Compound & System & Functional & Remark & Saddle-point energy relative to the initial site, ZPE not included [eV] \\
\hline
diffusion of O toward the bulk at the Al/Co-terminated CoAl(110) surface & the most weakly bound atom of an adsorbed layer of 4.4 O atoms/nm² (3 per cell), with the others left on the surface, from its most stable site up to 2.15 Å deep to that 2.15 to 4.3 Å deep & r2SCAN+rVV10 on rescaled rev-vdW-DF2 geometries & not checked against measurements; the slab may have a lower magnetic state; not the effective barrier, as the route passes a lower minimum that would trap the atom & 1.74 \\
outdiffusion of chlorine at the Al$_{3}$Ti(110) surface with Al termination & 1.4 Cl atoms/nm², from its most stable site 2.15 to 5 Å deep to that on the surface & BEEF-vdW on rescaled rev-vdW-DF2 geometries & not checked against measurements; metastable, as a structure with a displaced host atom lies over 1 eV lower; the saddle leads to a state with a displaced host atom; not the effective barrier, as the route passes a lower minimum that would trap the atom & 0.02 \\
near-surface N out-diffusion in Mo(100) & the most weakly bound atom of an adsorbed layer of 10.1 N atoms/nm² (8 per cell), with the others left on the surface, from its most stable site 2.15 to 4.3 Å deep to that up to 2.15 Å deep & RPBE on rescaled rev-vdW-DF2 geometries & not checked against measurements; not the effective barrier, as the route passes a lower minimum that would trap the atom & 1.11 \\
inward hopping of F at the Al termination of NiAl(100) & the most weakly bound atom of an adsorbed layer of 10.6 F atoms/nm² (7 per cell), with the others left on the surface, from its most stable site up to 2.15 Å deep to that 2.15 to 4.3 Å deep & rev-vdW-DF2 & not checked against measurements; run without spin, though it may be magnetic; not the effective barrier, as the route passes a lower minimum that would trap the atom & 2.65 \\
near-surface P out-diffusion in W(110) & 1.8 P atoms/nm², from its most stable site 2.15 to 4.3 Å deep to that on the surface & r2SCAN+rVV10 on rescaled rev-vdW-DF2 geometries & not checked against measurements; the saddle leads to a state with a displaced host atom; not the effective barrier, as the route passes a lower minimum that would trap the atom & 0.16 \\
inward diffusion of O at the TiN(100) surface & the most weakly bound atom of an adsorbed layer of 5.6 O atoms/nm² (4 per cell), with the others left on the surface, from its most stable site up to 2.15 Å deep to that 2.15 to 4.3 Å deep & rev-vdW-DF2 & not checked against measurements; a host atom moved far off its site; the saddle leads to a state with a displaced host atom; not the effective barrier, as the route passes a lower minimum that would trap the atom & 2.75 \\
near-surface F diffusion into the Si-terminated C54-TiSi$_{2}$(111) slab & axes a < b < c, 1.5 F atoms/nm², from its most stable site up to 2.15 Å deep to that 2.15 to 4.3 Å deep & rev-vdW-DF2 & not checked against measurements; the clean surface is partly reconstructed; a lower route may have been missed; not the effective barrier, as the route passes a lower minimum that would trap the atom & 0.69 \\
outward diffusive transport of Si at the mixed Al–Sc termination of Al$_{3}$Sc(111) & 1.1 Si atoms/nm², from its most stable site up to 2.15 Å deep to that on the surface & RPBE on rescaled rev-vdW-DF2 geometries & not checked against measurements; metastable, as a structure with a displaced host atom lies lower; the saddle leads to a state with a displaced host atom; not the effective barrier, as the route passes a lower minimum that would trap the atom & 0.03 \\
B out-diffusion at the Al-terminated θ-CuAl$_{2}$(001) surface & 1.4 B atoms/nm², from its most stable site up to 2.15 Å deep to that on the surface & r2SCAN+rVV10 on rescaled rev-vdW-DF2 geometries & not checked against measurements; the highest saddle may be that of a move along the surface; not the effective barrier, as the route passes a lower minimum that would trap the atom & 0.56 \\
inward migration of atomic oxygen at the (111) surface of rhodium & the most weakly bound atom of an adsorbed layer of 5.3 O atoms/nm² (3 per cell), with the others left on the surface, from its most stable site up to 2.15 Å deep to that 2.15 to 4.3 Å deep & r2SCAN+rVV10 on rescaled rev-vdW-DF2 geometries & not checked against measurements; the slab may have a lower magnetic state; not the effective barrier, as the route passes a lower minimum that would trap the atom & 2.54 \\
outdiffusion of chlorine at the NiSi$_{2}$(111) surface with Si termination & 2.0 Cl atoms/nm², from its most stable site up to 2.58 Å deep to that on the surface & rev-vdW-DF2 & not checked against measurements; a host atom moved far off its site; metastable, as a structure with a displaced host atom lies over 1 eV lower; a lower route may have been missed; the saddle leads to a state with a displaced host atom; not the effective barrier, as the route passes a lower minimum that would trap the atom & 0.01 \\
inward diffusion of P at the Si-terminated IrSi(011) surface & axes b < a < c, 1.3 P atoms/nm², from its most stable site up to 2.15 Å deep to that 2.15 to 4.3 Å deep & rev-vdW-DF2 & not checked against measurements; a host atom moved far off its site; metastable, as a structure with a displaced host atom lies over 1 eV lower; a whole plane shifted sideways, so it may depend on the slab's size; the saddle leads to a state with a displaced host atom; not the effective barrier, as the route passes a lower minimum that would trap the atom & 1.40 \\
near-surface Si out-diffusion in Ta(110) & 1.6 Si atoms/nm², from its most stable site 2.15 to 4.3 Å deep to that on the surface & RPBE on rescaled rev-vdW-DF2 geometries & not checked against measurements; metastable, as a structure with a displaced host atom lies over 1 eV lower; the saddle leads to a state with a displaced host atom; not the effective barrier, as the route passes a lower minimum that would trap the atom & 1.14 \\
inward diffusion of O at the Si-terminated (10$\bar{1}$1) facet of the hexagonal phase of MoSi$_{2}$ & the most weakly bound atom of an adsorbed layer of 5.6 O atoms/nm² (4 per cell), with the others left on the surface, from its most stable site up to 2.15 Å deep to that 2.15 to 4.3 Å deep & RPBE on rescaled rev-vdW-DF2 geometries & not checked against measurements; not the effective barrier, as the route passes a lower minimum that would trap the atom & 1.55 \\
inward hopping of P at the Si termination of CoSi$_{2}$(111) & 2.0 P atoms/nm², from its most stable site up to 2.58 Å deep to that 2.58 to 5.16 Å deep & RPBE on rescaled rev-vdW-DF2 geometries & not checked against measurements; the thin clean slab is slightly more stable with its upper planes slid; metastable, as a structure with a displaced host atom lies over 1 eV lower; a whole plane shifted sideways, so it may depend on the slab's size; a lower minimum on the outer side makes the barrier from there higher; the saddle leads to a state with a displaced host atom; not the effective barrier, as the route passes a lower minimum that would trap the atom & 0.59 \\
inward diffusion of O at the Al-terminated RuAl(100) surface & the most weakly bound atom of an adsorbed layer of 5.6 O atoms/nm² (4 per cell), with the others left on the surface, from its most stable site up to 2.15 Å deep to that 2.15 to 4.3 Å deep & rev-vdW-DF2 & not checked against measurements; metastable, as a structure with another adatom moved lies lower; a lower minimum on the outer side makes the barrier from there higher; the saddle leads to a state with another adatom moved; not the effective barrier, as the route passes a lower minimum that would trap the atom & 1.18 \\